Crystal & Space group & Method & Result \\
\hline
Sc2SbSe & R-3m & r²SCAN & magnitude of the Sb quadrupole coupling constant 6.57 MHz; Sb NQR frequency ν_NQR (highest line) 1.97 MHz; main component V_zz of the EFG tensor at Se -2.57 ×10²¹ V/m²; EFG asymmetry parameter η at the Se site 0.00 \\
Ag3Zn2Al & #65 & r²SCAN & Ag 4d orbital occupancy per atom 9.8; centroid of the occupied Ag 4d PDOS (E_F = 0) -5.77 eV; Zn 3d orbital occupancy per atom 10; centroid of the occupied Zn 3d PDOS (E_F = 0) -8.01 eV; Al 3p orbital occupancy per atom 2.9; centroid of the occupied Al 3p PDOS (E_F = 0) -3.92 eV \\
Pd4PtBi & #12 & r²SCAN & shear modulus of elasticity 34.8 GPa; modulus of elasticity 97.6 GPa; negative ratio of transverse to axial strain 0.40; density ρ 14 g cm⁻³; modulus of hydrostatic compression 166 GPa; universal elastic anisotropy index 1.5 \\
TiV2Se4 & #12 & r²SCAN & second-order elastic constant C11 124 GPa; second-order elastic constant C12 35.8 GPa; second-order elastic constant C13 42.5 GPa; second-order elastic constant C22 128 GPa; second-order elastic constant C23 57.8 GPa; second-order elastic constant C33 135 GPa \\
Na3NpV2Se6 & #12 & r²SCAN & Np 6d orbital occupancy per atom 2.3; Np 5f orbital occupancy per atom 4.0; centroid of the occupied Np 5f PDOS (E_F = 0) -1.07 eV; V 3d orbital occupancy per atom 3.6; centroid of the occupied V 3d PDOS (E_F = 0) -1.34 eV; Se 4p orbital occupancy per atom 4.8 \\
YSc3Au2 & Pmc21 & r²SCAN & worst-axis resistivity scaling figure of merit ρ_0 × λ 47.4 ×10⁻¹⁶ Ω m² \\
C16H12F16I2N2 & P-1 & r2SCAN+rVV10 & avg. Bader charge (C) 0.77 e; avg. Bader charge (H) 0.04 e; avg. Bader charge (N) -1.34 e; avg. Bader charge (I) 0.22 e; avg. Bader charge (F) -0.66 e \\
Rb3NaZn2F8 & #164 & r²SCAN & theoretical bandgap 5.58 eV \\
MgZnIn2F6 & #225 & r²SCAN & main component V_zz of the EFG tensor at Mg 0.00 ×10²¹ V/m²; main component V_zz of the EFG tensor at Zn 0.00 ×10²¹ V/m²; main component V_zz of the EFG tensor at In 0.00 ×10²¹ V/m²; main component V_zz of the EFG tensor at F 6.77 ×10²¹ V/m²; EFG asymmetry parameter η at the F site 0.00 \\
CsFePdF6 & #149 & r2SCAN+U & conduction-band effective mass 22.00 mₑ \\
C17H15ClO5 & P-1 & r2SCAN+rVV10 & conduction-band effective mass 5.30 mₑ \\
CaPd6Al4 & #187 & r²SCAN & lightness (L*) 78; color coordinate a* 2; yellowness (b*) 4; C* value in CIELAB color space 5 \\
TiCuZnGa & #47 & r²SCAN & absorptive part of the interband relative permittivity at 0.5 eV 92; absorptive part of the interband relative permittivity at 0.75 eV 44; absorptive part of the interband relative permittivity at 1 eV 29; absorptive part of the interband relative permittivity at 1.25 eV 20; absorptive part of the interband relative permittivity at 1.5 eV 16; absorptive part of the interband relative permittivity at 2 eV 12 \\
SrZnV(PO4)2 & #2 & r2SCAN+U & shortest P–O bond length 1.50 Å; shortest Zn–O bond length 1.93 Å; shortest V–O bond length 2.10 Å; shortest Sr–O bond length 2.54 Å \\
MgMnRu2 & #123 & r²SCAN & avg. Bader charge (Mg) 1.57 e; avg. Bader charge (Mn) 0.70 e; avg. Bader charge (Ru) -1.13 e \\
La8Zn2Ge & C2/m & r²SCAN & average volume per atom 30.9 Å³/atom \\
PbRuF7 & P-1 & r2SCAN+rVV10 shifted to the HSE06 gap & energy at which direct absorption first reaches 1 per micrometre 3.09 eV; theoretical E_onset − E_g 0.06 eV; energy at which direct absorption first reaches 10 per micrometre 3.28 eV; α_dir(589 nm) 0.00 per μm; photovoltaic efficiency limit of a 0.5 μm film from direct optical transitions 3.5 % \\
ZnMnSnS4 & Imma & r²SCAN & magnitude of m_s(Mn) with SOC 4.29 μB \\
LaAgTe2 & #10 & r2SCAN+rVV10 & energy offset between the first and second valence bands 0.00 eV \\
LaScMnGe2 & #119 & r²SCAN & main component V_zz of the EFG tensor at Ge 10.7 ×10²¹ V/m²; EFG asymmetry parameter η at the Ge site 0.92; magnitude of the Ge quadrupole coupling constant 50.8 MHz; Ge NQR frequency ν_NQR (highest line) 7.85 MHz \\
HfGeCl6 & #163 & r2SCAN+rVV10 & compression modulus 16 GPa \\
Nb2CoRh5 & #38 & r²SCAN & worst-axis resistivity scaling figure of merit ρ_0 × λ 23.6 ×10⁻¹⁶ Ω m² \\
Pt2Cu5Ge & #55 & r²SCAN & absorptive part of the interband relative permittivity at 0.5 eV 119; absorptive part of the interband relative permittivity at 0.75 eV 67; absorptive part of the interband relative permittivity at 1 eV 37; absorptive part of the interband relative permittivity at 1.25 eV 30; absorptive part of the interband relative permittivity at 1.5 eV 23; absorptive part of the interband relative permittivity at 2 eV 15 \\
Fr2TiS3 & #63 & r2SCAN+rVV10 & hole effective mass along c 0.35 mₑ; m_h* (∥ b) 9.5 mₑ \\
Zn3Ga4Al & #166 & r²SCAN & spectral reflectance R(λ) at 450 nm 89 %; spectral reflectance R(λ) at 550 nm 87 %; spectral reflectance R(λ) at 633 nm 86 %; spectral reflectance R(λ) at 650 nm 86 % \\
HfTi2Ni2Pd2As4 & #6 & r²SCAN & worst-axis resistivity scaling figure of merit ρ_0 × λ 187 ×10⁻¹⁶ Ω m² \\
Ga2Al2Sn & #139 & r²SCAN & magnitude of the Al quadrupole coupling constant 0.245 MHz; Al NQR frequency ν_NQR (highest line) 0.074 MHz; main component V_zz of the EFG tensor at Sn -8.30 ×10²¹ V/m²; EFG asymmetry parameter η at the Sn site 0.00 \\
SrCaMgSbAs & #36 & r2SCAN+rVV10 & energy offset between the first and second valence bands 0.13 eV \\
chromium(III) metaphosphate & #9 & r2SCAN+U & electron effective mass m* along a direction tilted 18° from the reciprocal axis a* 6.3 mₑ; electron mass parallel to the b-axis 18 mₑ; effective electron mass at 18° to the c direction 18 mₑ \\
SrLa2WO7 & P21/c & r²SCAN & second-order elastic constant C44 47.0 GPa; second-order elastic constant C55 67.4 GPa; second-order elastic constant C66 69.2 GPa; second-order elastic constant C15 -4.7 GPa; second-order elastic constant C25 -3.6 GPa; second-order elastic constant C35 -17.3 GPa \\
Ca6CuZn5 & Cmmm & r²SCAN & average volume per atom 24.0 Å³/atom \\
RbPbLaCl6 & #163 & r2SCAN shifted to the HSE06 gap+SOC & n_∞ 1.72; high-frequency relative permittivity 2.94; n(589 nm) 1.75; optical anisotropy Δn in the long-wavelength limit 0.046; birefringence at a wavelength of 589 nm 0.051; Abbe number 31 \\